DFT results

formula; space group; case; functional; remark; result; experiment
tetragonal Rh2PtAl3; P4/mmm, tetragonal; -; r2SCAN; -; resistivity times mean free path, ρλ (along c) 26.59 10⁻¹⁶ Ω m²; -
rhombohedral MgSc2O; R3m, rhombohedral; -; LDA; -; "density of states within about 0.2 eV of the Fermi level 0.728 states/eV per atom; mean Fermi velocity 2.629 10⁵ m/s"; -
monoclinic ZrMoSe2Te2; P2/m, monoclinic; -; rVV10; -; "density of states within about 0.2 eV of the Fermi level 0.635 states/eV per atom; spin polarisation near the Fermi level -5.41 %; shear modulus (Hill average) 23.21 GPa; Young's modulus (Hill average) 57.35 GPa; largest spin moment on one atom 0.424 μB; Poisson's ratio (Hill average) 0.235"; -
MgBeGe2P4; I-4; -1% biaxial strain in the (110) plane; r2SCAN; -; "energy relative to the unstrained cell 2.093 meV/atom; mean in-plane stress, positive in tension -1.713 GPa"; -
orthorhombic VO2At; Cmcm, orthorhombic; cell parameters taken from TaO2At; r²SCAN+D3(BJ); without LO-TO splitting; highest zone-center phonon 630 cm⁻¹; -
orthorhombic Mn4Fe3Ni; Fmm2, orthorhombic; -; r2SCAN; -; bulk modulus 307 GPa; -
SrAl2S4; I422; -; HSE06; -; computed band gap 4.95 eV; -
rhombohedral In2C3N6; R32, rhombohedral; -; PBEsol; -; "mean electronic relative permittivity 4.298; long-wavelength refractive index (mean over directions) 2.073; birefringence (extraordinary less ordinary index) 0.677"; -
Pb3ZnS4; Amm2; -; r2SCAN; -; "density 6.858 g/cm³; mean distance to the nearest neighbour 2.591 Å; lattice constant a 8.279 Å; lattice constant b 3.952 Å; lattice constant c 12.06 Å; mean distance from the Zn site to its first shell of neighbours 2.313 Å"; -
tetragonal AgGa2Ge; P4/mmm, tetragonal; -; HSE06; -; formation energy 0.19 eV per atom; -
rhombohedral CdInPS; R3m, rhombohedral; under uniaxial strain of +1.2% in the [0001] direction; PBEsol on HSE06 bands with spin–orbit coupling; -; "electron mobility at 300 K (mean over directions) 1188 cm²/(V s); electron mobility at 300 K (along the stress) 1185 cm²/(V s); electron mobility at 300 K (across the stress, on average) 1189 cm²/(V s); hole mobility at 300 K (mean over directions) 97.07 cm²/(V s); hole mobility at 300 K (along the stress) 26.16 cm²/(V s); hole mobility at 300 K (across the stress, on average) 132.5 cm²/(V s)"; -
SrCaO2; P4/mmm; at 8 GPa; PBEsol; -; "lowest optical phonon at the zone centre (negative if imaginary) 150.4 cm⁻¹; mean lattice thermal conductivity at 300 K 13.54 W/(m K); lattice thermal conductivity across the c axis at 300 K 14.16 W/(m K); lattice thermal conductivity along the c axis at 300 K 12.30 W/(m K); mean lattice thermal conductivity at 300 K with a single isotope of each element 13.70 W/(m K)"; -
monoclinic Rb2BaThTe4; P2/m, monoclinic; -; PBEsol; -; computed band gap 1.35 eV; -
trigonal TaTi4VC3; P3m1, trigonal; -; HSE06; doubtful: it includes the strain energy of another functional's geometry; formation energy -0.71 eV per atom; -
orthorhombic Zn3CdSe4; Amm2, orthorhombic; -; PBEsol; -; "highest zone-centre vibration of the computed cell 227.2 cm⁻¹; energy of mixing from CdSe and ZnSe in the P42/mnm structure 13.50 meV/atom"; -
Co4Ti3Fe; Im-3m; -; PET-OMat-S (machine-learned potential); without LO-TO splitting; highest zone-center phonon 300 cm⁻¹; -
trigonal ZrTi2Pd3Si3; P3m1, trigonal; -; HSE06; -; lowest optical phonon at the zone centre (negative if imaginary) 85.51 cm⁻¹; -
cubic LiYPdSi; F-43m, cubic; -; PBEsol; doubtful; "mean electronic relative permittivity 19.93; long-wavelength refractive index (mean over directions) 4.464"; -
monoclinic Al2Te2BrI; Cm, monoclinic; -; r²SCAN+D3(BJ); -; lowest optical phonon at the zone centre (negative if imaginary) 34.57 cm⁻¹; -
triclinic Sn2SiGeSe8; P-1, triclinic; -; LDA; -; volume 23.0 Å³ per atom; -
Mg5Ag3; Cmmm; -; PET-OMat-S (machine-learned potential); -; formation energy -0.18 eV per atom; -
cubic LaPtSb; F-43m, cubic; -; r2SCAN; -; volume 26.6 Å³ per atom; -
VAg3Cu2; P4/mmm; -; r2SCAN; "not the ground state; doubtful"; formation energy 0.25 eV per atom; -
cubic NbRu2Al; Fm-3m, cubic; -; AM05; -; density of states within about 0.2 eV of the Fermi level 0.085 states/eV per atom; -
monoclinic BiSb3O6; Pc, monoclinic; -; r2SCAN; -; volume 17.4 Å³ per atom; -
hexagonal CaHOBr; P6_3mc, hexagonal; -; PBEsol; -; "lowest optical phonon at the zone centre (negative if imaginary) 48.63 cm⁻¹; mean electronic relative permittivity 3.338; long-wavelength refractive index (mean over directions) 1.827; birefringence (extraordinary less ordinary index) -0.017"; -
tetragonal Nb2Pt; I4/mcm, tetragonal; -; AM05; -; computed band gap 0.00 eV; Nb2Pt (P42/mnm): band gap = 0 eV (a metal, no gap)
rhombohedral Zr3SeS2; R32, rhombohedral; -; WC; -; volume 18.3 Å³ per atom; -
trigonal Al3PSb2; P3m1, trigonal; -; r2SCAN; -; computed band gap 0.66 eV; -
tetragonal Ga4BiSb3; I4mm, tetragonal; -; rVV10; -; "density 6.473 g/cm³; mean distance to the nearest neighbour 2.878 Å; lattice constant a 6.498 Å; lattice constant c 10.37 Å; mean distance from the Ga site to its 12 nearest neighbours 3.423 Å"; -
tetragonal Al4PAs2Sb; P-4m2, tetragonal; -; r2SCAN; -; "elastic constant C33 110.2 GPa; elastic constant C44 53.71 GPa; Poisson's ratio (Hill average) 0.258; Vickers hardness (empirical estimate) 6.416 GPa; longitudinal speed of sound in a polycrystal 6.024 km/s; transverse speed of sound in a polycrystal 3.442 km/s"; -
HfGeO4; Pmmm; -; PBEsol; without LO-TO splitting; highest zone-center phonon 885 cm⁻¹; -